Simulation summary

C₄H₂O₄N₂ (space group P2₁/c) was studied in r2SCAN+rVV10, where its electron DOS effective mass equals 3.4 mₑ, its 300 K effective density of conduction-band states NC equals 1.6e+20 cm^-3, its ΔE to next CB equals 0.08 eV, its mh* equals 4.7 mₑ, its m*_DOS,h equals 8.8 mₑ and its effective density of states in the valence band at 300 K equals 6.5e+20 cm^-3.
Rb₂SrMgI₆ (space group R-3) was studied in r2SCAN+rVV10, where its main component Vzz of the EFG tensor at I equals 19.1 ×10²¹ V/m², its EFG asymmetry parameter η at the I site equals 0.05, its modulus of the iodine nuclear quadrupole coupling e²Qq/h equals 318 MHz and its highest NQR transition frequency for I equals 95.2 MHz.
astrakhanite-type Na₂Cd(SO₄)₂·4H₂O was studied in r²SCAN, where its electron effective mass m* equals 0.58 mₑ.
Within r²SCAN, Pd₈BiSb₂ (space group P-1) is found to have a main component Vzz of the EFG tensor at Bi of 40.5 ×10²¹ V/m², an EFG asymmetry parameter η at the Bi site of 0.91, a modulus of the bismuth nuclear quadrupole coupling e²Qq/h of 413 MHz, a highest NQR transition frequency for Bi of 64.0 MHz, a main component Vzz of the EFG tensor at Sb of -9.67 ×10²¹ V/m² and an EFG asymmetry parameter η at the Sb site of 0.65.